Crystal; System; Theory; Remark; EB(Zn 2p3/2) (adsorbate-free surface E_vac = 0, calibrated to one experimental line) [eV]
(0001) face of wurtzite-structure ZnO after hydroxylation, carrying 5.6 OH bridges per nm²; "surface Zn atom (bonded to 4 O; 1.4 Å below the adsorbate-free surface's top heavy atom) beside the adsorbed product of the step OH* + NH3 → NH2* + H2O, 0.92 nm⁻² coverage"; PBEsol ΔSCF on r2SCAN+rVV10 geometries; "the slab has an unscreened polarization field; the slab's own field lowers the top's lines by roughly 0.2 eV against the substrate's; its calibration, in a metal, may not carry over; the product may have lower forms"; 1024.70